{"compound": "AgCdGaTe3", "space_group": "Cc", "system": "temperature: 600, bands: hse06, carriers: electrons, doping: 19", "method": "AMSET without the carriers' screening of phonons (r2SCAN's bands fitted to HSE06's, with spin-orbit coupling)", "AMSET thermopower at n = 10¹⁹ cm⁻³ and T = 600 K [μV/K]": -122}